Computed values

- Si dangling bond bonded to two Si atoms and one O atom near the SiO2/strained Si0.75Ge0.25(001) interface, Si0.75Ge0.25 at the in-plane lattice constant of Si, 0.7 Å into the Si0.75Ge0.25 from interface 2, total charge +1, reaction: Si-H → H in one of that atom's back bonds: HSE06 (remark: one path at one site in one model; this method missed its lab check) saddle-point energy relative to the isolated neutral passivated site and a hole at the top of the Si0.75Ge0.25 valence band 1.96 eV